DFT results

r2SCAN+rVV10 gives a (110)-oriented ordered Na0.5Li0.5Ca2SbO surface (No. 123) a surface energy of 1.15 J/m2.

r2SCAN+rVV10 gives a (02-21)-oriented LiVCl6 surface (No. 148) (remark: perhaps lowered by a distortion) a surface energy of 0.31 J/m2.

r2SCAN+rVV10 gives a (010)-oriented NaVO3 surface (No. 9) a surface energy of 0.62 J/m2.

r²SCAN gives a (0001)-oriented PtBe4Al surface (No. 186) a surface energy of 1.29 J/m2.

r²SCAN gives a (101)-oriented Ca4LaBiTa2O12 surface (No. 1) a surface energy of 1.20 J/m2.

PBEsol predicts that the (11-21) surface of TaCrGe (P-62m) (no spin) has a surface energy of 2.37 J/m2.

r²SCAN gives a (104)-oriented HfTa2ReOsB2 surface (No. 38) a surface energy of 3.37 J/m2.

r2SCAN+rVV10 predicts that a (01-1)-oriented La4As2O4S5 surface (No. 1) has a surface energy of 0.72 J/m2.

r²SCAN gives the (20-1) surface of Be2Si2As3P (C2) a surface energy of 1.13 J/m2.

r2SCAN+rVV10 gives a (131)-oriented NaPrSnSe3 surface (No. 5) a surface energy of 0.46 J/m2.

r2SCAN+rVV10 predicts that the (100) surface of Zr(SeO3)2 (Pa-3) has a surface energy of 0.44 J/m2.

r2SCAN+rVV10 predicts that a (100)-oriented ordered Mg0.375Cd0.625Sb surface (No. 1) has a surface energy of 0.58 J/m2.

r²SCAN predicts that the (110) surface of LiMgPt6 (Fm-3m) has a surface energy of 1.80 J/m2.

r²SCAN predicts that a (110)-oriented ZnGa2GeN4 surface (No. 31) has a surface energy of 1.68 J/m2.

r2SCAN+rVV10 gives a (11-20)-oriented Y4Rh3PtBiTe3 surface (No. 160) a surface energy of 1.46 J/m2.

r²SCAN gives a (100)-oriented half-Heusler LuPtSb surface a surface energy of 1.31 J/m2.

r2SCAN+rVV10 predicts that a (100)-oriented Zr2P4O13S surface (No. 5) has a surface energy of 1.08 J/m2.

r²SCAN gives a (21-32)-oriented YMnCo4 surface (No. 187) a surface energy of 2.08 J/m2.

r2SCAN+U gives a (110)-oriented Ba2FeSbO6 surface (No. 225) a surface energy of 1.31 J/m2.

r²SCAN gives the (120) surface of Pd3CuH4 (Pbam) a surface energy of 0.65 J/m2.

r²SCAN gives a (010)-oriented Lu3As2Se surface (No. 71) a surface energy of 0.74 J/m2.

r²SCAN predicts that a (111)-oriented chalcopyrite ZnGeN2 surface (remark: may be polar) has a surface energy of 2.38 J/m2.

r²SCAN predicts that a (110)-oriented MnCo surface (No. 221) has a surface energy of 2.44 J/m2.

r2SCAN+rVV10 predicts that a (01-15)-oriented Ca2MgTe3 surface (No. 166) (remark: may be polar) has a surface energy of 0.80 J/m2.

r²SCAN predicts that the (311) surface of Heusler LiAg2Sn (Fm-3m) (remark: perhaps lowered by a distortion) has a surface energy of 0.79 J/m2.

PBEsol gives a (210)-oriented V2CrFe surface (No. 225) (no spin) a surface energy of 3.65 J/m2.

r²SCAN gives a (110)-oriented Sc6RhN4 surface (No. 139) a surface energy of 1.33 J/m2.

r2SCAN+rVV10 predicts that a (201)-oriented Sb2Se2S surface (No. 62) has a surface energy of 0.27 J/m2.

r2SCAN+U predicts that a (110)-oriented Bi2MoO6 surface (No. 29) has a surface energy of 0.58 J/m2.

PBEsol predicts that a (221)-oriented Os2TiAl surface (No. 225) has a surface energy of 3.16 J/m2.

r²SCAN predicts that a (0001)-oriented TmGeO surface (No. 166) has a surface energy of 1.20 J/m2.

r²SCAN predicts that the (101) surface of Fe5CoB2 (Pmn21) has a surface energy of 2.51 J/m2.